AgCuIn₁₀S₁₆ (silver copper indium sulfide) (space group P4̄m2) by r2SCAN -> number of electrons in occupied 5p states per In atom 1.5, number of electrons in occupied 3p states per S atom 4.7, band center ε_3p − E_VBM of occupied S states -2.96 eV
AgCrPuO₆ (silver chromium plutonium oxide) (space group P3̄1c) by r²SCAN+U -> density of states at the Fermi level 0.29 per eV per atom
huntite-type NdAl₃(BO₃)₄ by r2SCAN -> m* of holes parallel to the (001) plane 8.9 mₑ, c-axis hole effective mass 44 mₑ
W-Cr compound W₃Cr₅ (space group Amm2) by r²SCAN+SOC -> magnetocrystalline anisotropy K 0.68 MJ/m³, MAE 0.095 meV per magnetic atom
Cs₂TlPb₂F₇ (cesium thallium lead fluoride) (space group C2/m) by HSE06 -> calculated band gap 4.1 eV
PbMgGeCl₆ (space group P3̄1c) by r²SCAN+rVV10 -> principal component of the electric field gradient at the lead site 0.00 ×10²¹ V/m², principal component of the electric field gradient at the magnesium site -0.007 ×10²¹ V/m², Mg-site field-gradient asymmetry parameter 0.00, Mg quadrupolar coupling constant CQ (absolute value) 0.035 MHz, Mg NQR frequency ν_NQR (highest line) 0.011 MHz, principal component of the electric field gradient at the germanium site 0.79 ×10²¹ V/m²
C₁₃H₁₂O₅ (space group P2₁) by r²SCAN+rVV10 -> electron effective mass m* 16.00 mₑ
K₂(H₆TeO₆)(NO₃)₂·2H₂O (space group P2₁/c) by r2SCAN -> N quadrupolar coupling constant CQ (absolute value) 0.209 MHz, N NQR frequency ν_NQR (highest line) 0.177 MHz, principal component of the electric field gradient at the tellurium site 3.43 ×10²¹ V/m², Te-site field-gradient asymmetry parameter 0.47
barbosalite (Fe₃(PO₄)₂(OH)₂) by HSE06 -> calculated smallest valence-to-conduction band separation at the same k-point 1.83 eV
La-Rh-In compound La₃Rh₄In₇ (space group C2/m) by r2SCAN -> cell volume per atom 23 A^3/atom
AsTe₂ (space group P3̄m1) by r²SCAN+rVV10 -> density of states at the Fermi level 0.58 per eV per atom
Ba-Sn-Bi compound Ba₂Sn₂Bi (space group Cmmm) by r²SCAN+rVV10 -> cell volume per atom 36 A^3/atom